Computed values

compound, space group, system, functional, K_0 [GPa]
ordered Mg0.5Cd0.5S0.25Se0.5Te0.25, #38, -, PET-OMat-S (machine-learned potential), 43
Co3GaC, Pm-3m, -, r²SCAN, 252
infinite-layer LaNiO2, -, -, MACE-MPA-0 (machine-learned potential), 106
Ag9Li, #47, -, PET-MAD-S 1.6 (machine-learned potential), 78
ordered Cd0.5Hg0.5Se0.25Te0.75, #1, -, Stillinger-Weber (force field), 45
BaCo4P4Y, #123, under 3 GPa pressure, MACE-MPA-0 (machine-learned potential), 107
C2GaGeHf4, #187, -, PET-MAD-S 1.6 (machine-learned potential), 147
CrCs2F6Rb, #225, -, LDA+U, 49
S3Y2, #11, -, MACE-MPA-0 (machine-learned potential), 57
Nb5CuAl4, P4/mmm, -, SevenNet-l3i5 (machine-learned potential), 154
MoAgPt, Cmmm, -, r²SCAN, 195
Ti2Cu7, Fmmm, on the lattice of Ti2Co7, PBEsol, 239